DFT results

[GGA-PBEsol] BaScSiF (space group P4/nmm, tetragonal): lowest optical-branch frequency at the BZ center (negative for an imaginary mode) = 64.63 1/cm
[GGA-PBEsol] Sr2IrPdN2 (space group Pmmm, orthorhombic): lowest optical-branch frequency at the BZ center (negative for an imaginary mode) = 67.74 1/cm, electron-phonon coupling constant λ = 0.101, mean free path le of conduction electrons at 300 K = 31.61 nm
[GGA-PBEsol] Ca3CuAl3Si2 (space group P-62m, hexagonal): lowest optical-branch frequency at the BZ center (negative for an imaginary mode) = 128.8 1/cm, basal-plane resistivity due to electron-phonon scattering at 300 K = 43.62 micro-ohm cm, phonon-limited resistivity along the c axis at 300 K = 46.87 micro-ohm cm, electron-phonon coupling constant λ = 0.292, mean free path le of conduction electrons at 300 K = 9.697 nm
[DFT-LDA] Pt5Al (space group P4/mmm, tetragonal): lowest optical-branch frequency at the BZ center (negative for an imaginary mode) = 53.39 1/cm
[r2SCAN meta-GGA] ordered Cd0.6Zn0.4S0.8Se0.2 (space group R3m, rhombohedral), uniaxially strained by -1.5% along [11-20], zero transverse strain: lowest optical-branch frequency at the BZ center (negative for an imaginary mode) = 25.02 1/cm
[DFT-LDA] CaSnS2 (space group P4/mmm, tetragonal): lowest optical-branch frequency at the BZ center (negative for an imaginary mode) = 80.26 1/cm
[DFT-LDA] GeSe (space group R-3m, rhombohedral): lowest optical-branch frequency at the BZ center (negative for an imaginary mode) = 71.49 1/cm
[HSE06 hybrid DFT] Ti2AgAl3 (space group Cmmm): lowest optical-branch frequency at the BZ center (negative for an imaginary mode) = 114.3 1/cm